| Compound | System | Theory | Remark | Result |
|---|---|---|---|---|
| hydroxylated (001) surface of anatase TiO2, bearing 4.7 terminal OH groups per square nanometre | reaction O-H* + O-Ti(C5Me5)(OMe)2* → (O)2Ti(C5Me5)(OMe)* + MeOH (later ligand exchange; following O-H* + Ti(C5Me5)(OMe)3 → O-Ti(C5Me5)(OMe)2* + MeOH; the grafted Ti is bonded to one O of the surface), slab model with a 1.28 nm² lateral cell | r²SCAN+rVV10 | - | d(H–O) at the TS (bond formed) 1.03 Å; d(Ti–O) at the TS (bond formed) 2.42 Å; d(O–H) at the TS (bond cleaved) 1.47 Å; d(Ti–O) at the TS (bond cleaved) 2.05 Å; lower bound on the imaginary vibrational wavenumber of the transition state 40 1/cm |
| amorphous SiO2 with 4.1 OH per nm² | reaction O-H* + O-Cu(acac)* → (O)2Cu* + Hacac (later ligand exchange; following O-H* + Cu(acac)2 → O-Cu(acac)* + Hacac; the grafted Cu is bonded to one O and one OH of the surface), 1.45 nm² cell | r²SCAN+rVV10 | one patch of a glass that a learned potential made | d(H–O) at the TS (bond formed) 1.23 Å; d(Cu–O) at the TS (bond formed) 2.01 Å; d(O–H) at the TS (bond cleaved) 1.16 Å; TS bond length of the shorter of the two Cu–O bonds that are cleaved 1.90 Å; R(Cu-O) in the transition-state geometry, longer of the two bonds broken 2.75 Å; lower bound on the imaginary vibrational wavenumber of the transition state 218 1/cm |